crystal, case, theory, remark, result
a-InGaZnO (In:Ga:Zn = 2:1:1), "O atom (bonded to 2 In and 2 Zn at 1.97 to 2.32 Å), undefected host, quenched structure no. 3", r2SCAN with semicore states, such values missed their lab check; a learned potential made the glass, C_Q (e²qQ/h) of ¹⁷O 1.25 MHz
gas-phase dissociative ionization e⁻ + IrCp(NH3) → IrCp + NH3⁺ + 2 e⁻, -, B2GP-PLYP-D3(BJ)//ωB97X-D3(BJ), not checked against measurements, thermochemical reaction threshold ΔE(0 K) 11.69 eV